First-principles data

| Crystal | System | Functional | Remark | Initial-state Ga 1s binding-energy shift (relative to its element's mean in the defect-free film) [eV] | Initial-state Ga 1s binding-energy shift (relative to the same atom without the defect) [eV] |
|---|---|---|---|---|---|
| amorphous InGaZnO4 of low density (5.53 g/cm³) | Ga atom (bonded to 4 O; 3.92 Å from the defect) at interstitial H (charge +1; as a hydroxyl; nearest metals Ga at 2.4 Å, Ga at 2.5 Å, In at 2.7 Å, Ga at 2.8 Å and In at 3.5 Å) | DFT (r2SCAN) | not checked against measurements; a learned potential made the glass; without the cell's charged background, about 0.2 eV higher per unit of positive charge; with the core hole its sign may differ | -0.03 | 0.08 |
| amorphous In-Ga-Zn-O (In:Ga:Zn = 1:3:2) | Ga atom (neighbours O at 1.87, 1.91 and 1.92 Å; H at 1.62 Å; nearest metal Zn at 2.88 Å; 1.62 Å from the defect) at an O vacancy holding one H (charge +1; as H on metal; the missing O was bonded to 1 Ga and 3 Zn; nearest metals Ga at 1.7 Å, Zn at 2.1 Å, Zn at 2.1 Å, Zn at 2.3 Å and Ga at 3.0 Å) | DFT (r2SCAN) | not checked against measurements; a learned potential made the glass; without the cell's charged background, about 0.2 eV higher per unit of positive charge; with the core hole its sign may differ | 0.71 | 0.50 |
| amorphous In-Ga-Zn oxide (In:Ga:Zn = 5:1:3) | Ga atom (bonded to 4 O; 2.64 Å from the defect) at interstitial H (charge -1; as H on metal; nearest metals In at 1.8 Å, Ga at 2.0 Å, Ga at 2.6 Å, Zn at 2.8 Å and In at 3.4 Å) | DFT (r2SCAN) | not checked against measurements; a learned potential made the glass; usually not the lowest form at this charge; without the cell's charged background, about 0.2 eV higher per unit of positive charge; with the core hole its sign may differ | -0.41 | 0.02 |
| amorphous In-Ga-Zn-O (In:Ga:Zn = 3:2:1) | Ga atom (bonded to 5 O; to 6 O without the defect; 2.37 Å from the defect) at an O vacancy (charge 0; the missing O was bonded to 2 In and 2 Ga; nearest metals In at 1.9 Å, Ga at 2.2 Å, In at 2.3 Å, Ga at 2.4 Å and In at 2.9 Å) | DFT (r2SCAN) | not checked against measurements; a learned potential made the glass; with the core hole its sign may differ | -0.25 | 0.22 |
| a-InGaO (In:Ga = 2:1) | Ga atom (bonded to 4 O; 2.87 Å from the defect) at an O vacancy holding one H (charge +1; as H on metal; the missing O was bonded to 3 In and 1 Ga; nearest metals In at 2.1 Å, Ga at 2.1 Å, In at 2.4 Å, In at 2.6 Å and In at 3.3 Å) | DFT (r2SCAN) | not checked against measurements; a learned potential made the glass; without the cell's charged background, about 0.2 eV higher per unit of positive charge; with the core hole its sign may differ | 0.15 | 0.07 |
| amorphous In-Ga-Zn-O (In:Ga:Zn = 3:1:2) | Ga atom (bonded to 5 O; 3.15 Å from the defect) at an O vacancy (charge +2; the missing O was bonded to 2 In and 1 Ga; nearest metals Ga at 2.4 Å, In at 2.6 Å, Ga at 3.2 Å, In at 3.3 Å and Zn at 3.4 Å) | DFT (r2SCAN) | not checked against measurements; a learned potential made the glass; without the cell's charged background, about 0.2 eV higher per unit of positive charge; with the core hole its sign may differ | 0.38 | 0.07 |
| amorphous In-Ga-Zn-O (In:Ga:Zn = 1:3:6) | Ga atom (bonded to 4 O; 3.59 Å from the defect) at an O vacancy holding one H (charge +1; as H on metal; the missing O was bonded to 1 Ga and 3 Zn; nearest metals Zn at 1.7 Å, Zn at 1.9 Å, Zn at 2.2 Å, Ga at 2.9 Å and Zn at 2.9 Å) | DFT (r2SCAN) | not checked against measurements; a learned potential made the glass; without the cell's charged background, about 0.2 eV higher per unit of positive charge; with the core hole its sign may differ | -0.23 | 0.07 |
| amorphous Ga2O3 | Ga atom (bonded to 5 O; 3.44 Å from the defect) at interstitial H (charge +1; as a hydroxyl; nearest metals Ga at 2.5 Å, Ga at 2.6 Å, Ga at 2.6 Å, Ga at 3.2 Å and Ga at 3.3 Å) | DFT (r2SCAN) | not checked against measurements; a learned potential made the glass; without the cell's charged background, about 0.2 eV higher per unit of positive charge; with the core hole its sign may differ | -0.08 | 0.10 |
| amorphous In-Ga-Zn-O (In:Ga:Zn = 1:2:1) | Ga atom (bonded to 5 O; 3.98 Å from the defect) at an O vacancy holding two H (charge +2; as one H on metal and a hydroxyl; the missing O was bonded to 2 In, 1 Ga and 1 Zn; nearest metals Zn at 2.0 Å, Ga at 2.1 Å, In at 2.5 Å, In at 2.9 Å and Ga at 3.2 Å) | DFT (r2SCAN) | not checked against measurements; a learned potential made the glass; without the cell's charged background, about 0.2 eV higher per unit of positive charge; with the core hole its sign may differ | 0.16 | 0.15 |
| amorphous In-Ga-Zn-O (In:Ga:Zn = 1:4:1) | Ga atom (neighbours O at 1.83, 1.88 and 1.95 Å; H at 1.57 and 1.98 Å; nearest metal Zn at 3.02 Å; 1.57 Å from the defect) at an O vacancy holding two H (charge 0; as two H on metals; the missing O was bonded to 3 Ga; nearest metals Ga at 1.8 Å, Ga at 2.0 Å, Ga at 2.4 Å, Ga at 2.8 Å and Zn at 3.2 Å) | DFT (r2SCAN) | not checked against measurements; a learned potential made the glass; with the core hole its sign may differ | 0.13 | -0.11 |
| a-GaZnO (Ga:Zn = 1:1) | Ga atom (bonded to 4 O; 3.41 Å from the defect) at an O vacancy holding two H (charge 0; as two H on metals; the missing O was bonded to 2 Ga and 2 Zn; nearest metals Ga at 1.9 Å, Zn at 2.3 Å, Zn at 2.7 Å, Zn at 3.0 Å and Ga at 3.0 Å) | DFT (r2SCAN) | not checked against measurements; a learned potential made the glass; with the core hole its sign may differ | 0.13 | 0.34 |
| amorphous In-Ga-Zn-O (In:Ga:Zn = 2:1:1) | Ga atom (bonded to 4 O; 2.73 Å from the defect) at an O vacancy holding one H (charge +1; as H on metal; the missing O was bonded to 1 In and 2 Ga; nearest metals Ga at 1.8 Å, In at 2.0 Å, Ga at 2.7 Å, Zn at 3.2 Å and In at 3.3 Å) | DFT (r2SCAN) | not checked against measurements; a learned potential made the glass; without the cell's charged background, about 0.2 eV higher per unit of positive charge; with the core hole its sign may differ | 0.33 | 0.26 |